Calculated properties

We ran PBEsol on Ca₂Ag₂CuNi₇ [Pm, No. 6] and found that its formation enthalpy is -0.1 eV atom⁻¹.
When Cu₄Mg₂SiGeS₈ [Amm2, No. 38] is calculated with HSE06, the formation enthalpy is -0.8 eV atom⁻¹.